r2SCAN meta-GGA gives substitutional Co on the Ru site at the Σ7(321)[-111] symmetric tilt grain boundary in CsCl-type RuAl (segregant areal density 1.0 nm^-2) a shortest Co-Al distance of 2.45 Å, a shortest Co-Ru distance of 2.58 Å, a Bader charge of the Co solute of -1.30 e and an expansion normal to the boundary, relative to the clean one of -0.04 Å.